Calculated properties

V₂TaSn (Cmcm, orthorhombic)
functional: DFT (PBEsol)
remark: without LO-TO splitting
highest Γ-point phonon frequency: 287 cm^-1

Ir₂ZnSi (P4/mmm, tetragonal)
functional: SevenNet-0 (machine-learned potential)
remark: without LO-TO splitting
highest Γ-point phonon frequency: 386 cm^-1

CoTeI (Pmmn, orthorhombic), +2.4% uniaxial strain along [100]
functional: rVV10
remark: without LO-TO splitting
highest Γ-point phonon frequency: 225 cm^-1

In₂GaAlP₄ (Pm, monoclinic), -3% uniaxial strain along [010], other dimensions held
functional: PET-OMAD-S (machine-learned potential)
remark: without LO-TO splitting
highest Γ-point phonon frequency: 424 cm^-1

Nb2Mo4RhPt (Pmmm)
functional: DFT (PBEsol)
remark: without LO-TO splitting
highest Γ-point phonon frequency: 323 cm^-1

WNi4 (I4/m), +2.4% uniaxial strain along [110]
functional: MEAM (force field)
remark: without LO-TO splitting
highest Γ-point phonon frequency: 307 cm^-1

Ba₂LaBiO₆ (R3̄, rhombohedral)
functional: DFT (PBEsol)
remark: without LO-TO splitting
highest Γ-point phonon frequency: 631 cm^-1

Mg₂PbZnSe₄ (I4̄2m, tetragonal), on the lattice of Mg2HgZnSe4
functional: DFT (PBEsol)
remark: without LO-TO splitting
highest Γ-point phonon frequency: 304 cm^-1

Cd6SeS3Te2 (C2), +1.2% shear strain between [100] and [010]
functional: PET-OMAD-S+D3(BJ) (machine-learned potential)
remark: without LO-TO splitting
highest Γ-point phonon frequency: 284 cm^-1

ZrTaSi (I4/mmm, tetragonal), +3% shear strain between [001] and [100]
functional: HSE12
remark: without LO-TO splitting
highest Γ-point phonon frequency: 362 cm^-1

GeTiO₄ (Cc, monoclinic), -1% biaxial strain in the (100) plane
functional: HSE12
remark: without LO-TO splitting
highest Γ-point phonon frequency: 1061 cm^-1

Mn₃ZnC (Pm3̄m, cubic), +1.2% biaxial strain in the (110) plane
functional: DFT (PBEsol)
remark: without LO-TO splitting
highest Γ-point phonon frequency: 753 cm^-1